GGA-PBEsol gives K6Cl5Br [Cmmm] an electron effective mass m* of 0.38 m_0. GGA-PBE predicts that In3N5Y2 [I4/mmm] (remark: doubtful: the gap is so narrow that the bands may be inverted) has an electron effective mass m* of 0.09 m_0. rev-vdW-DF2 predicts that Al2ClP [P-6m2] has an electron effective mass m* of 0.50 m_0. GGA-PBEsol gives ordered Sn0.5Si0.5O2 [P21] (+2.4% uniaxial deformation along [100]) an electron effective mass m* of 0.53 m_0. optB88-vdW predicts that Te3Cl2 [P21/c] (remark: doubtful) has an electron effective mass m* of 1.35 m_0. GGA-PBE gives ordered Ba0.5Sr0.5TiO3 [Pm] an electron effective mass m* of 0.64 m_0. GGA-PBEsol predicts that CoSiV [F-43m] has an electron effective mass m* of 0.34 m_0. r²SCAN gives ordered MgS0.4Se0.6 [I-4m2] an electron effective mass m* of 0.25 m_0.